A metal with a share of the trapped electrons at an O vacancy holding one H (charge -1; with two electrons trapped on metals) in a-In–Ga–Zn–O with cation ratio In:Ga:Zn = 4:1:1 was studied in LAK on r2SCAN geometries (remark: such values missed their lab check; a learned potential made the glass; most sites may ionize in a larger cell; some sites aren't minima in HSE06; some sites include a lasting rearrangement of the glass; most sites are probably less stable than at charge +1), where its size of the quadrupole coupling C_Q of ⁷¹Ga (mean over 9 sites where that is Ga) equals 16.7 MHz, its size of the quadrupole coupling C_Q of ⁷¹Ga (lowest of 9 sites where that is Ga) equals 9.7 MHz, its size of the quadrupole coupling C_Q of ⁷¹Ga (highest of 9 sites where that is Ga) equals 27.0 MHz and its scatter (1σ) of the size of the quadrupole coupling C_Q of ⁷¹Ga (over 9 sites where that is Ga) equals 5.8 MHz.